Calculated properties

With r²SCAN+U, we obtain for monoclinic Sr₄MoO₆ (C2/c, monoclinic) a gap slope with pressure of -8.1 meV/GPa, a calculated gap slope with log volume of 0.81 eV, a calculated least direct gap slope with log volume of 0.70 eV, a log moment slope with log volume of 0.12 and a hydrostatic bulk modulus of 101 GPa.
With r²SCAN, we obtain for monoclinic SmMoO₄Cl (C2/m, monoclinic) (remark: 4f levels left out) a gap slope with pressure of 6.0 meV/GPa, a calculated gap slope with log volume of -0.45 eV, a calculated least direct gap slope with log volume of -1.16 eV and a hydrostatic bulk modulus of 75.3 GPa.
Calculations on Sc2Ge2O7 (Fd-3m) with r²SCAN yield a gap slope with pressure of 16.9 meV/GPa, a calculated gap slope with log volume of -3.97 eV, a calculated least direct gap slope with log volume of -4.15 eV and a hydrostatic bulk modulus of 235 GPa.
Calculations on SrGeV2O8 (P-3) with r²SCAN yield a gap slope with pressure of -24.4 meV/GPa, a calculated gap slope with log volume of 0.78 eV, a calculated least direct gap slope with log volume of -1.92 eV and a hydrostatic bulk modulus of 32.2 GPa.
Calculations on rhombohedral YBi₂NiO₆ (R3, rhombohedral) with r²SCAN+U yield a gap slope with pressure of 12.9 meV/GPa, a calculated gap slope with log volume of -1.53 eV, a calculated least direct gap slope with log volume of -0.38 eV, a log moment slope with log volume of 0.05 and a hydrostatic bulk modulus of 118 GPa.
Calculations on tetragonal Mg₂CdZnS₄ (I4̄2m, tetragonal) with r²SCAN yield a gap slope with pressure of 61.0 meV/GPa, a calculated gap slope with log volume of -3.91 eV, a calculated least direct gap slope with log volume of -3.91 eV and a hydrostatic bulk modulus of 64.1 GPa.
Calculations on trigonal BaSrVF₆ (P3̄1c, trigonal) with r²SCAN+U yield a gap slope with pressure of 1.9 meV/GPa, a calculated gap slope with log volume of -0.09 eV, a calculated least direct gap slope with log volume of -0.20 eV, a log moment slope with log volume of 0.01 and a hydrostatic bulk modulus of 49.0 GPa.
With r²SCAN+U, we obtain for monoclinic Sr₂Ni(SeO₃)₂Cl₂ (P2₁/c, monoclinic) a gap slope with pressure of 27.9 meV/GPa, a calculated gap slope with log volume of -1.63 eV, a calculated least direct gap slope with log volume of -1.70 eV, a log moment slope with log volume of -0.02 and a hydrostatic bulk modulus of 58.5 GPa.